Calculations on C14H28N2O12Zn in P-1 with r2SCAN+rVV10 yield a number of 2p electrons per nitrogen atom in filled states of 3.6, a mean energy of the filled nitrogen 2p states measured from the valence band edge of -4.28 eV, a number of 1s electrons per hydrogen atom in filled states of 0.5, a mean energy of the filled hydrogen 1s states measured from the valence band edge of -5.99 eV, a number of 3d electrons per zinc atom in filled states of 10 and a mean energy of the filled zinc 3d states measured from the valence band edge of -3.65 eV.
Calculations on Ga5Zn3Sr2 in Ibam with r2SCAN yield a plasma frequency ω_p of 4.92 eV, a root-mean-square Fermi velocity of 7.79 ×10⁵ m/s, an interconnect figure of merit ρλ of 16.8 ×10⁻¹⁶ Ω m², a lowest Drude plasma frequency of 4.65 eV, a largest principal value of ω_p of 5.22 eV and a resistivity × MFP along the best axis of 15.3 ×10⁻¹⁶ Ω m².